| crystal | symmetry | functional | result |
|---|---|---|---|
| RhInGa₃ | P1 | DFT-r2SCAN | Rh 4d orbital occupancy per atom 8.4; DOS-weighted average of E − EF over occupied Rh 4d states -3.15 eV; In 5s orbital occupancy per atom 1.1; DOS-weighted average of E − EF over occupied In 5s states -5.44 eV; In 5p orbital occupancy per atom 1.8; DOS-weighted average of E − EF over occupied In 5p states -3.46 eV |
| Tm₆Ni₂Sn | Immm | DFT-r2SCAN | Tm 5d orbital occupancy per atom 2.1; DOS-weighted average of E − EF over occupied Tm 5d states -1.77 eV; Ni 3d orbital occupancy per atom 8.8; DOS-weighted average of E − EF over occupied Ni 3d states -2.22 eV; Sn 5s orbital occupancy per atom 1.3; DOS-weighted average of E − EF over occupied Sn 5s states -7.94 eV |
| Ca2AgAl | P4/mmm | DFT-r2SCAN | Ag 4d orbital occupancy per atom 9.9; DOS-weighted average of E − EF over occupied Ag 4d states -4.80 eV; Al 3p orbital occupancy per atom 3.1; DOS-weighted average of E − EF over occupied Al 3p states -1.24 eV |
| KAg₂MnCl₆ | P1 | r2SCAN+U+rVV10 | K 3p orbital occupancy per atom 6.0; DOS-weighted average of E − EF over occupied K 3p states -12.39 eV; Ag 4d orbital occupancy per atom 9.7; DOS-weighted average of E − EF over occupied Ag 4d states -2.84 eV; Mn 3d orbital occupancy per atom 5.2; DOS-weighted average of E − EF over occupied Mn 3d states -3.31 eV |
| Sc₅CuAu₄ | P4/mmm | DFT-r2SCAN | Sc 3d orbital occupancy per atom 1.9; DOS-weighted average of E − EF over occupied Sc 3d states -2.31 eV; Cu 3d orbital occupancy per atom 9.7; DOS-weighted average of E − EF over occupied Cu 3d states -3.20 eV; Au 5d orbital occupancy per atom 9.6; DOS-weighted average of E − EF over occupied Au 5d states -5.25 eV |
| AcMgIO6 | P312 | DFT-r2SCAN | Ac 6d orbital occupancy per atom 1.0; barycentre of the filled part of the Ac 6d band referenced to the valence band edge Ev -2.65 eV; Ac 5f orbital occupancy per atom 0.4; barycentre of the filled part of the Ac 5f band referenced to the valence band edge Ev -1.97 eV; I 5p orbital occupancy per atom 1.4; barycentre of the filled part of the I 5p band referenced to the valence band edge Ev -5.59 eV |
| NaAg₂Cd₄ | I4/mmm | DFT-r2SCAN | Ag 4d orbital occupancy per atom 9.9; DOS-weighted average of E − EF over occupied Ag 4d states -5.02 eV; Cd 4d orbital occupancy per atom 10; DOS-weighted average of E − EF over occupied Cd 4d states -9.34 eV |
| K5Eu2Si4O13F | P21/m | DFT-r2SCAN | K 3p orbital occupancy per atom 6.0; barycentre of the filled part of the K 3p band referenced to the valence band edge Ev -12.29 eV; Eu 5d orbital occupancy per atom 1.2; barycentre of the filled part of the Eu 5d band referenced to the valence band edge Ev -2.96 eV; Eu 4f orbital occupancy per atom 6.2; barycentre of the filled part of the Eu 4f band referenced to the valence band edge Ev -0.86 eV |
| Ba₃Sr₂CaS₆ | C2/m | r2SCAN+rVV10 | Ba 5p orbital occupancy per atom 6.0; barycentre of the filled part of the Ba 5p band referenced to the valence band edge Ev -11.60 eV; S 3p orbital occupancy per atom 5.5; barycentre of the filled part of the S 3p band referenced to the valence band edge Ev -0.98 eV |
| LaCo₂Sn₂ | P4/nmm | DFT-r2SCAN | Sn 5s orbital occupancy per atom 1.4; DOS-weighted average of E − EF over occupied Sn 5s states -7.71 eV; Sn 5p orbital occupancy per atom 3.0; DOS-weighted average of E − EF over occupied Sn 5p states -2.82 eV |
| Ca2Rh5B2Bi | P4/mbm | DFT-r2SCAN | Rh 4d orbital occupancy per atom 8.4; DOS-weighted average of E − EF over occupied Rh 4d states -2.60 eV; B 2p orbital occupancy per atom 2.4; DOS-weighted average of E − EF over occupied B 2p states -3.96 eV; Bi 6s orbital occupancy per atom 1.7; DOS-weighted average of E − EF over occupied Bi 6s states -11.79 eV |
| BaPd3As | P4/nmm | DFT-r2SCAN | As 4p orbital occupancy per atom 3.9; DOS-weighted average of E − EF over occupied As 4p states -3.62 eV |